| Compound | Case | Functional | Remark | Result |
|---|---|---|---|---|
| clean Ru(0001) | reaction TiCl4 → TiCl3* + Cl*, surface cell area 1.01 nm² | r2SCAN+rVV10 | this method missed its lab check on barriers; a higher saddle may lie on the way; other bonds change too | activation barrier from the adsorbed state 0.20 eV; ΔE_TS (vs. separated reactants) -3.33 eV |
| Si(110), with one H on each top Si atom | etch step (*Si)(*SiH)2SiF + HF(g) + HF(g) → (*SiH)2SiF2 + *SiH + HF(g) (HF breaking the Si-Si back bond, with a second HF as the proton's relay), 1.25 nm² cell | HSE06-D3(BJ)//r2SCAN+rVV10 | r2SCAN+rVV10 missed its lab check on barriers | activation energy from the adsorbed state 1.98 eV; transition state energy E_TS referenced to the free reactants 1.32 eV; energy barrier for the reverse reaction, starting from an intermediate 2.34 eV |
| a-HfO2 (6.7 OH/nm²) | reaction C4H12NOSi* + H* → C4H13NOSi at a full inhibitor layer of bis(dimethylamino)dimethylsilane (bound by SiMe2(NMe2)2 + H* → SiC4H12N* + C2H7N; 1.7 per nm²), surface cell area 1.19 nm² | rev-vdW-DF2//r2SCAN+rVV10 | r2SCAN+rVV10 missed its lab check on layers' densities and losses; one patch of a glass that a learned potential made | ΔE‡ 1.06 eV; ΔE_rxn (adsorbed products) 1.02 eV; ΔE_rxn to the separated products 2.44 eV; product desorption energy 1.41 eV |
| clean Pt(111) | reaction MoO2Cl2 → MoO2Cl* + Cl* (dissociative adsorption), 1.07 nm² supercell | RPBE//r2SCAN+rVV10 | r2SCAN+rVV10 missed its lab check on barriers; a higher saddle may lie on the way; a lower path may exist; its electronic state is in doubt; the saddle covers only a later part of the step; the saddle may be that of another motion | forward barrier from the beginning of the reaction path 0.12 eV; relative energy of the transition state (zero = separated reactants) 0.57 eV; reverse activation barrier E_a(rev) 0.00 eV; overall reaction barrier, maximum energy rise from any state to a subsequent state 0.58 eV |
| otherwise H-covered Ge(001)-2×1, strained by −3.0% in its plane | reaction Cl* + H* → HCl(g) (recombinative desorption) with one atom from each of two neighbouring top atoms that aren't dimerised (GeH-Cl and GeH-H), 2.41 nm² cell | HSE06-D3(BJ)//r2SCAN+rVV10 | r2SCAN+rVV10 missed its lab check on barriers; a lower path may exist | E_act 1.99 eV; reverse activation energy from the adsorbed products 1.65 eV |
| fluorinated (-111) facet of m-ZrO2 carrying 18.0 F per square nanometre | ligand transfer F* + Si(CH3)4 → CH3* + SiF(CH3)3, which hands CH3 to a top Zr atom (originally bonded to 5 F and 3 O), 1.33 nm² supercell | rev-vdW-DF2//r2SCAN+rVV10 | r2SCAN+rVV10 missed its lab check on barriers; a higher saddle may lie on the way; a lower path may exist; other bonds change too; the starting site has a lower form; the surface is metastable, as it has a lower form | activation energy from the adsorbed state 1.63 eV; apparent activation barrier relative to the separated reactants 1.32 eV; reverse activation energy from the adsorbed products 0.88 eV |
| clean Mo(110) | reaction Ta(NtBu)(NMe2)3 → C10H26N4Ta* + H* (by C-H scission; Ta(NtBu)(NMe2)3 = (tert-butylimido)tris(dimethylamido)tantalum), surface cell area 1.12 nm² | RPBE//r2SCAN+rVV10 | r2SCAN+rVV10 missed its lab check on barriers; crowded by its periodic images | activation barrier from the adsorbed state 0.86 eV; ΔE_TS (vs. separated reactants) 0.87 eV |
| α-cristobalite SiO2(101) terminated by 4.9 non-geminal single silanol groups per nm² | reaction O-Hf(C5H5)(NMe2)2* + H → O-Hf(C5H5)(NMe2)(NMeCH2)* + H2 (hydrogen abstraction by a radical; following O-H* + HfCp(NMe2)3 → O-Hf(C5H5)(NMe2)2* + HNMe2; the grafted Hf is bonded to one O of the surface), 1.63 nm² supercell | r2SCAN+rVV10 | not checked against measurements | activation energy from the adsorbed state 0.00 eV; relative energy of the transition state (zero = separated reactants) -0.07 eV; reverse activation energy from the adsorbed products 0.67 eV; overall kinetic barrier for reaction and desorption (largest cumulative climb between any state and a later one) 0.05 eV |
| AlN(0001) with 3/4 ML NH2 and 1/4 ML NH3 on the top-layer Al atoms | reaction N-H* + Ru(EtCp)(dmpd) → N-Ru(EtCp)* + Hdmpd (Ru(EtCp)(dmpd) = (2,4-dimethylpentadienyl)(ethylcyclopentadienyl)ruthenium), surface cell area 1.00 nm² | HSE06-D3(BJ)//r2SCAN+rVV10 | r2SCAN+rVV10 missed its lab check on barriers; a higher saddle may lie on the way; crowded by its periodic images; the polar slab has an unscreened field | activation barrier from the adsorbed state 2.97 eV; ΔE_TS (vs. separated reactants) 2.14 eV |
| Si(001)-(2×1) with all other surface sites capped by H | reaction PH3(g) → PH2* + H* (dissociative adsorption; PH2 goes to the Si atom and H to the Ge atom) at the two atoms of one dimer (bare Si and bare Ge), 2.36 nm² supercell | ωB97M-V//r2SCAN+rVV10 with a CCSD(T) cluster correction | r2SCAN+rVV10 missed its lab check on barriers | activation energy from the adsorbed state 0.86 eV; relative energy of the transition state (zero = separated reactants) -0.26 eV; reverse activation barrier E_a(rev) 1.91 eV |
| bare Cu(111) | reaction SiMe2(nOct)(NMe2) → C12H28NSi* + H* (by C-H scission; SiMe2(nOct)(NMe2) = (dimethylamino)dimethyl(octyl)silane), 1.48 nm² cell | rev-vdW-DF2//r2SCAN+rVV10 | r2SCAN+rVV10 missed its lab check on barriers; crowded by its periodic images | activation barrier from the adsorbed state 1.28 eV; ΔE_TS (vs. separated reactants) -0.09 eV |
| a-Al2O3 (7.2 OH/nm²) | reaction C5H15N2OSi* + H* → C5H16N2OSi at a full inhibitor layer of tris(dimethylamino)(methyl)silane (bound by SiMe(NMe2)3 + H* → SiC5H15N2* + C2H7N; 1.8 per nm²), surface cell area 1.11 nm² | ωB97M-V//r2SCAN+rVV10 | r2SCAN+rVV10 missed its lab check on layers' densities and losses; one patch of a glass that a learned potential made; the slab has a lower form | ΔE‡ 0.86 eV; ΔE_rxn (adsorbed products) 0.69 eV; ΔE_rxn to the separated products 2.00 eV; product desorption energy 1.31 eV |
| fluorinated beta-Ga2O3(010), 11.6 F/nm² | ligand transfer F* + HCl → Cl* + HF, which hands Cl to a top Ga atom (originally bonded to 3 F and 2 O), 1.37 nm² supercell | r2SCAN+rVV10 | this method missed its lab check on barriers; a higher saddle may lie on the way; the saddle covers only a later part of the step; the saddle may be that of another motion; the surface is metastable, as it has a lower form | barrier height measured from the initial state of the reaction path 0.10 eV; apparent activation barrier relative to the separated reactants -0.74 eV; overall barrier height with desorption, max(E_j − E_i) for state j after state i 1.16 eV |
| (0001) surface of β-Si3N4 covered by 6.0 NH2 and 6.0 NH per nm² | reaction N-H* + HfCp(NMe2)3 → N-Hf(NMe2)3* + CpH (first ligand exchange), 1.50 nm² supercell | rev-vdW-DF2//r2SCAN+rVV10 | r2SCAN+rVV10 missed its lab check on barriers; a higher saddle may lie on the way | activation energy from the adsorbed state 2.05 eV; relative energy of the transition state (zero = separated reactants) 1.40 eV; reverse activation energy from the adsorbed products 1.34 eV; overall kinetic barrier for reaction and desorption (largest cumulative climb between any state and a later one) 2.05 eV |
| amorphous Si2N2O (1.7 NH2/nm², 3.4 OH/nm², 3.4 NH/nm²) | reaction SiCl4 → SiCl3* + Cl*, surface cell area 1.18 nm² | rev-vdW-DF2//r2SCAN+rVV10 | r2SCAN+rVV10 missed its lab check on barriers; its edge-sharing tetrahedra may be unusually reactive; one patch of a glass that a learned potential made; the slab has a lower form | activation barrier from the adsorbed state 0.60 eV; ΔE_TS (vs. separated reactants) 0.21 eV |
| a-TiO2 (4.1 OH/nm²) | reaction MoO2(acac)2 → MoO2(acac)* + acac* (MoO2(acac)2 = bis(acetylacetonato)dioxomolybdenum), surface cell area 1.46 nm² | r2SCAN+rVV10 | this method missed its lab check on barriers; a higher saddle may lie on the way; a lower, reacted state exists; an unconfirmed saddle; one patch of a glass that a learned potential made | activation barrier from the adsorbed state 0.73 eV |
| clean InAs(110) surface | reaction Al(CH3)3(g) → Al(CH3)2* + CH3* (dissociative adsorption; Al(CH3)2 goes to the As atom and CH3 to the In atom) at two bonded surface atoms (bare In and bare As), 1.57 nm² supercell | ωB97M-V//r2SCAN+rVV10 | r2SCAN+rVV10 missed its lab check on barriers | activation energy from the adsorbed state 0.42 eV; relative energy of the transition state (zero = separated reactants) -0.79 eV; reverse activation barrier E_a(rev) 0.38 eV |
| amorphous SiBCN with 8% H (modelled as Si28B24N54C8H10) | reaction Si-C + HF → Si-F + H-C of one molecule with one Si-C bond, at the bond with the lowest transition state found | PBE0-D3(BJ) on r2SCAN+rVV10 geometries | barely checked against measurements; the glass is a bond-switching model; this glass's gap and easiest reactions may be those of defects; probably about 0.2 eV too low, to judge by coupled cluster on molecules; the molecule may have easier ways to react; the attacked bond doesn't fully break | barrier to reaction from the molecule's energetically most favourable state beside the bond 0.29 eV |
| monolayer MoS2, with one top S in 16 missing | etch step HBr(g) → Br (on 1 Mo) + H (on 2 Mo) (HBr splitting its H-Br bond, starting over Mo and S), 1.40 nm² supercell | r2SCAN+rVV10 | not checked against measurements | activation energy from the adsorbed state 0.54 eV; apparent activation barrier relative to the separated reactants 0.27 eV; barrier height for the reverse reaction 0.47 eV; overall activation energy, taken as the largest climb from any state to a later one 0.54 eV |
| bare W(110) | reaction EtSH → C2H5S* + H* (by C-H scission; EtSH = ethanethiol), 1.13 nm² cell | rev-vdW-DF2//r2SCAN+rVV10 | r2SCAN+rVV10 missed its lab check on barriers | activation barrier from the adsorbed state 0.68 eV; ΔE_TS (vs. separated reactants) -1.06 eV |